First-principles data

We ran HSE06 on r2SCAN geometries on an O atom (bonded to 1 Ga and 2 Zn; 3.41 Å from the defect) at an O vacancy (charge 0; the missing O was bonded to 3 In and 1 Zn; nearest metals Zn at 1.6 Å, In at 2.0 Å, In at 2.3 Å, In at 2.5 Å and Zn at 3.0 Å) in InGaZnO$_{4}$ (amorphous) (remark: such values missed their lab check; a learned potential made the glass) and found that its ¹⁷O NMR quadrupolar coupling parameter C_Q is 3.70 MHz.